Computed values

With PBE0-D3(BJ)/SMD//B3LYP-D4, we obtain for the aqueous cleavage of the Si-N bond of Si(OH)2F-NHSiH3 (a cluster model of silicon nitride) by water (helped by NH3) (3 further explicit waters, etchant at 1 mol/L, associative path) (remark: this method missed its lab check; ωB97M-V's Si-N barriers are far below those from measured etch rates) a free energy of activation ΔG_act (25 °C, max. rise from reactants or any prior minimum) of 39.6 kJ mol⁻¹ and a lg(k/s⁻¹) per bond from Eyring theory at 25 °C and c(etchant) = 1 mol/L of 5.9.
With ωB97M-V/C-PCM//B3LYP-D4, we obtain for the wet-etch step in which HF and H3O⁺ in water jointly break the Hf-O bond of the HfO2 cluster model HfF3-OHf(OH)3 (3 further explicit waters, etchant at 1 mol/L, its parts already together, a path on which the metal first binds the new group) (remark: this method missed its lab check; the metal has fewer neighbors than in many solids, so may react far more easily than its film; the metal may hold too few waters; ωB97M-V's barriers on metals are below measured ones; forms with a further bridge, which can be much lower, were left out) a free energy of activation ΔG_act (25 °C, max. rise from reactants or any prior minimum) of 35.8 kJ mol⁻¹ and a decadic logarithm of the Eyring–Polanyi rate per bond in s⁻¹ at 25 °C with the pre-formed etchant complex at 1 mol dm⁻³ of 6.5.
Calculations on the scission of the germanium–oxygen bond in Ge(OH)3-OSiH3 (a molecular model for the oxide of SiGe) by HF in water (4 further explicit waters, etchant at 1 mol/L, associative path) with ωB97M-V/SMD//B3LYP-D4 (remark: this method missed its lab check) yield a free energy of activation ΔG_act (25 °C, max. rise from reactants or any prior minimum) of 38.9 kJ mol⁻¹, a lg(k/s⁻¹) per bond from Eyring theory at 25 °C and c(etchant) = 1 mol/L of 6.0 and a per-bond log_10(k_TST/L mol⁻¹ s⁻¹) at 25 °C in the dilute limit of 6.0.
Calculations on the aqueous-phase oxidation of AlCl2(H2O)-SbH2 (a model cluster for AlSb) with H2O2 at the Al-Sb bond (3 further explicit waters, etchant at 1 mol/L, multistep oxidation) with PBE0-D3(BJ)/SMD//B3LYP-D4 (remark: this method missed its lab check; the metal has fewer neighbors than in many solids, so may react far more easily than its film; the metal may hold too few waters; ωB97M-V's barriers on metals are below measured ones) yield a free energy of activation ΔG_act (25 °C, max. rise from reactants or any prior minimum) of 35.5 kJ mol⁻¹ and a lg(k/s⁻¹) per bond from Eyring theory at 25 °C and c(etchant) = 1 mol/L of 6.6.